Calculated properties

Formula, Case, Method, Remark, 2D density of Zr(film)···N(electrode) close contacts [per nm²], Shortest Zr(film)–N(electrode) distance [angstrom], Interatomic distance averaged over Zr(film)···N(electrode) contacts [angstrom], 2D density of Zr(film)···Ti(electrode) close contacts [per nm²], Shortest Zr(film)–Ti(electrode) distance [angstrom], Interatomic distance averaged over Zr(film)···Ti(electrode) contacts [angstrom]
ferroelectric Pca2_1 Hf0.5Zr0.5O2(001) film sandwiched between N-terminated TiN(111) electrodes under short-circuit conditions, "4 cation planes thick, ordered alloy, rock-salt TiN strained to fit the film, abrupt single-domain model, polarization counted from cubic fluorite, polarity named as it started, at the interface that the polarization points toward", r2SCAN+rVV10, "not checked against measurements; the film didn't stay uniform, so its phase and any polarization are only the starting ones; an electrode reconstructed; the film reconstructed here", 7.6, 2.27, 2.49, 11.4, 3.13, 3.45